We ran ωB97X-D3(BJ) on the oxidative addition PtCl2(CO)(g) + HBr(g) → PtHBrCl2(CO)(g) and found that its Hirshfeld atomic charge on platinum in reactant 1 is 0.41 e, its length of the reacting Br–H bond in the second reactant is 1.42 angstrom, its second-reactant Mayer bond order for the Br–H bond that undergoes reaction is 0.99 and its Br Hirshfeld charge (reactant 2) is -0.10 e.

We ran ωB97X-D3(BJ) on the gas-phase oxidative addition Pt(CH2CHCH2)2 + SiHCl3 → PtH(CH2CHCH2)2(SiCl3) and found that its Hirshfeld atomic charge on platinum in reactant 1 is 0.27 e, its length of the reacting Si–H bond in the second reactant is 1.47 angstrom, its second-reactant Mayer bond order for the Si–H bond that undergoes reaction is 0.94 and its Si Hirshfeld charge (reactant 2) is 0.35 e.